{"formula": "β-Si₃N₄", "case": "(Oᵢ–Hf(Si)) defect complex, charge 0, atom: N with 1 O at 1.49 Å, 2 Si at 1.76 Å and 1 Hf at 2.15 Å, 1.5 Å from the defect", "xc": "DFT (r2SCAN)", "ground-state partial charge on nitrogen from Bader analysis [e]": -1.43, "shift in the QTAIM atomic charge of N from its value in the defect-free crystal [e]": 0.88}
{"formula": "wurtzite AlN", "case": "(Mg(Al)–Ga(Al)) defect complex, charge -1, atom: N with 2 Al at 1.83 Å, 1 Ga at 1.91 Å and 1 Mg at 2.01 Å, 1.9 Å from the defect", "xc": "DFT (r2SCAN)", "ground-state partial charge on nitrogen from Bader analysis [e]": -2.17, "shift in the QTAIM atomic charge of N from its value in the defect-free crystal [e]": 0.24}